Relaxed structures from a DFT study of Ca on Al's site next to O on N's site in AlN (P63mc)

They can include metastable forms, forms that only their symmetry keeps from distorting, and reference structures, such as a clean host or a free molecule. Many lattices were held, and may come from another functional. Learned potentials proposed many of the starting structures, and made any amorphous part.

A supercell with the defect (79 Al, 1 Ca, 79 N and 1 O atoms, charge +1, net moment 1 μB), relaxed in HSE06:
160
Lattice="-12.4285 0 0 6.2142 -5.3817 9.9579 -1.5536 13.4542 0" pbc="T T T"
Al -12.427 1.796 0.022
Al -6.215 1.796 0.01
Al -10.877 4.476 0.003
Al -7.764 4.477 0
Al -4.664 4.492 0.025
Al -1.55 4.49 0.024
Al -6.209 7.173 0.001
Al -3.104 7.175 0.009
Al -10.875 9.858 0.025
Al -3.106 12.548 0.021
Al -6.21 12.551 0.009
N -10.902 -0.877 1.866
N -7.74 -0.875 1.867
N -4.658 -0.907 1.912
N -1.555 -0.903 1.917
N -9.322 1.793 1.9
N -6.208 1.8 1.907
N -3.107 1.789 1.899
N -0.003 1.802 1.914
N -10.874 4.479 1.904
N -7.762 4.472 1.9
N -4.66 4.486 1.917
N -1.551 4.481 1.914
N -9.311 7.146 1.893
N -6.207 7.169 1.902
N -3.101 7.174 1.907
N 0.002 7.151 1.881
N -7.742 9.865 1.892
N -4.653 9.865 1.893
N -1.565 9.876 1.877
N -10.854 9.867 2.01
Al -10.875 11.732 2.346
Al -9.255 8.926 2.391
Al -10.883 0.913 2.479
Al -7.758 0.917 2.475
Al -4.656 0.895 2.483
Al -1.559 0.897 2.488
Al -9.319 3.588 2.489
Al -6.206 3.587 2.496
Al -3.106 3.579 2.491
Al -0.002 3.592 2.5
Al -10.88 6.27 2.481
Al -7.746 6.255 2.483
Al -4.65 6.275 2.499
Al -1.555 6.269 2.504
Al -0.06 8.93 2.483
Al -6.186 8.959 2.479
Al -3.106 8.967 2.493
Al -7.764 11.661 2.469
Al -4.659 11.652 2.492
Al -1.558 11.656 2.486
N -9.327 -1.376 4.251
O -9.046 8.806 4.269
N -0.197 8.853 4.321
N -6.249 -1.829 4.384
N -3.115 -1.804 4.393
N 0.004 -1.802 4.394
N -7.752 0.945 4.381
N -4.666 0.88 4.393
N -1.554 0.891 4.395
N 1.54 0.942 4.382
N -9.319 3.6 4.391
N -6.2 3.588 4.396
N -3.112 3.565 4.397
N 0 3.601 4.399
N -7.733 6.247 4.387
N -1.576 6.234 4.402
N -4.65 6.266 4.398
N 1.565 6.305 4.386
N -6.181 8.949 4.382
N -3.145 8.96 4.392
Ca -10.839 9.941 4.867
Al -4.658 -0.907 4.977
Al -1.565 -0.902 4.981
Al -7.686 -0.795 5.017
Al 1.454 -0.803 5.019
Al -9.323 1.816 4.983
Al -6.189 1.815 4.988
Al -3.111 1.78 4.986
Al -0.021 1.818 4.985
Al -7.75 4.463 4.986
Al -4.648 4.479 4.988
Al -1.569 4.464 4.992
Al 1.554 4.493 4.981
Al -9.273 7.087 4.979
Al -6.188 7.155 4.985
Al -3.105 7.168 4.986
Al -0.042 7.151 4.982
Al -7.669 9.848 4.983
Al -1.596 9.836 4.984
Al -4.654 9.861 4.988
N -6.231 -3.605 6.856
N -3.114 -3.589 6.883
N -0.004 -3.591 6.886
N -7.772 -0.898 6.884
N -4.672 -0.911 6.873
N -1.554 -0.903 6.879
N 1.554 -0.897 6.889
N -6.213 1.792 6.887
N -3.109 1.784 6.89
N 0.002 1.792 6.882
N 3.107 1.792 6.877
N -7.763 4.48 6.885
N -4.656 4.479 6.895
N -1.558 4.472 6.896
N 1.558 4.492 6.878
N -9.316 7.193 6.854
N -6.208 7.17 6.888
N -3.108 7.171 6.894
N -0.001 7.173 6.884
N 3.112 -3.58 7.086
Al -6.22 -1.805 7.477
Al -3.11 -1.797 7.471
Al -0.004 -1.804 7.48
Al 3.103 -1.788 7.538
Al -7.771 0.905 7.482
Al -4.663 0.885 7.469
Al -1.55 0.89 7.47
Al 1.555 0.904 7.485
Al -6.208 3.587 7.482
Al -3.108 3.578 7.484
Al 0.005 3.588 7.469
Al 3.107 3.588 7.468
Al -7.767 6.277 7.465
Al -4.655 6.27 7.482
Al -1.549 6.273 7.467
Al 1.552 6.286 7.467
Al -6.214 8.965 7.47
Al -3.109 8.97 7.47
Al -0.004 8.966 7.505
Al 3.102 8.967 7.532
N -4.665 -4.475 9.363
N -1.557 -4.476 9.367
N 1.535 -4.499 9.405
N 4.682 -4.5 9.414
N -6.219 -1.799 9.37
N -3.108 -1.793 9.369
N 0.005 -1.794 9.376
N 3.107 -1.769 9.419
N -4.66 0.885 9.365
N -1.546 0.89 9.369
N 1.557 0.899 9.377
N 4.66 0.896 9.371
N -6.205 3.587 9.39
N -3.109 3.581 9.404
N 0.009 3.583 9.368
N 3.109 3.582 9.363
N -7.776 6.277 9.356
N -4.661 6.272 9.403
N -1.547 6.272 9.367
N 1.56 6.28 9.368
Al 3.104 -3.59 9.941
Al -3.104 1.768 9.944
Al -1.536 4.484 9.941
Al 4.654 4.485 9.947
Al -6.235 7.186 9.93
Al -3.088 7.188 9.928
Al -3.108 -3.585 9.954
Al -6.213 1.781 9.953
Al 1.562 4.484 9.952
